Computed values

| Crystal | Space group | System | Functional | Result | lab value |
|---|---|---|---|---|---|
| LuScSb2 | P-3m1 | (10-10) surface, slab: large | r2SCAN | energy of hydrogen adsorption with the regularized-restored SCAN (r²SCAN) functional -0.23 eV; E_ads of CO (r2SCAN) -0.90 eV; E_ads(H) − E_ads(CO) (r²SCAN) 0.67 eV | - |
| PbGaF₅ | P2₁2₁2₁ | - | r2SCAN | G-modulus 24 GPa; elastic modulus 61 GPa | - |
| (221)-oriented Pt₂NiAl surface | P4/mmm | - | r2SCAN | specific surface energy 2.07 J/m2 | - |
| Pr₂SeS₂ | I-42d | - | HSE06+D3 | D_calc 5.92 g/cm³; energy relative to competing phases 26 meV per atom | - |
| CaMgTe₂ | R-3m | - | HSE06 | calculated smallest direct gap 3.17 eV; calculated electronic band gap E_g with SOC included 2.09 eV | - |
| disodium dimolybdate | C2/m | - | r2SCAN | D_calc 3.36 g/cm³; energy relative to competing phases 22 meV per atom; cohesive energy per atom 5.21 eV/atom | Na2Mo2O7 (orthorhombic, Cmce): density = 3.53 g/cm³ |
| TlSr₂RhNb₂O₉ | P-3m1 | - | HSE06 | calculated smallest direct gap 2.96 eV | - |
| Lu₂TeSIBr | P2₁/m | - | HSE06 | calculated smallest direct gap 2.48 eV; D_calc 5.12 g/cm³; energy relative to competing phases 7 meV per atom | - |